Simulation summary

Crystal & Space group & Functional & Result \\
\hline
Sr$_{3}$LaCu$_{4}$O$_{8}$ & Pmc2$_{1}$, No. 26 & HSE06 & calculated minimum direct energy gap 2.56 eV \\
KAgCO$_{3}$ & Pcca, No. 54 & HSE06 & calculated minimum direct energy gap 3.89 eV; calculated band gap with SOC 3.77 eV \\